Computed values

Calculations on Bi1 Nb1 O6 Sr2 (P4mm, #99) with r2SCAN + spin-orbit coupling yield a valence spin splitting of 0.00 meV, a conduction spin splitting of 7 meV and a conduction spin splitting coefficient α of 0.16 eV Å.
With r2SCAN+U, we obtain for F6 Mo1 Na1 Rb2 (Fm3̄m, #225) a bulk modulus of 46 GPa.
With r2SCAN+rVV10 shifted to the HSE06 gap, we obtain for C₁₂H₁₂Br₄O₂ (C2/c, #15) a refractive index at long wavelengths of 1.78, an electronic permittivity of 3.19, a refractive index at 589 nm of 1.82, a birefringence at long wavelengths of 0.135, a birefringence at 589 nm of 0.154 and a Abbe number of 29.
Calculations on Pd1 Sb1 Y1 (P6₃mc, #186) with r2SCAN yield a nearest neighbours (Pd–Sb) of 2.76 Å and a nearest neighbours (Y–Pd) of 2.91 Å.
Calculations on Pt1 Rh1 Y2 (Amm2, #38) with r2SCAN (remark: metallic, and in good metals electrons carry most of the heat) yield a bulk over shear modulus of 3.26, a longitudinal sound speed of 4.05 km/s, a transverse sound speed of 1.89 km/s, a mean sound speed of 2.13 km/s, a Debye temperature of 228 K and a minimum lattice thermal conductivity of 0.56 W/(m K).
Calculations on verneite (Na₂Ca₃Al₂F₁₄) with r2SCAN yield a gap slope with pressure of 88.9 meV/GPa, a calculated gap slope with log volume of -5.55 eV, a calculated least direct gap slope with log volume of -5.39 eV and a hydrostatic bulk modulus of 62.5 GPa.
With r2SCAN, we obtain for La2 Mg1 Rh2 (Immm, #71) a states at the Fermi level per eV per atom of its element (La 5d) of 0.97, a states at the Fermi level per eV per atom of its element (La 4f) of 0.078 and a states at the Fermi level per eV per atom of its element (Rh 4d) of 0.35.
Calculations on Ga2 Mg3 Y3 Zn1 (P6̄2m, #189) with r2SCAN yield a colour CIELAB (L*) of 84, a colour CIELAB (a*) of -7, a colour CIELAB (b*) of 5 and a colour CIELAB (C*) of 9.